{"formula": "IrCoCuAl", "sg": "F-43m", "case": "(110) surface, 4.1 Å film", "xc": "optPBE-vdW", "remark": "doubtful: it includes the strain energy of another functional's geometry", "surface energy [J/m2]": 1.94}
{"formula": "AuCu3Al2(001) surface", "sg": "I4_1/amd", "case": "17.2-Å-thick slab", "xc": "r2SCAN", "surface energy [J/m2]": 1.80}